First-principles data

Ag4In4Se5S3 [P1], +1% biaxial strain in the (001) plane
functional: sX-LDA
calculated smallest direct gap: 1.146 eV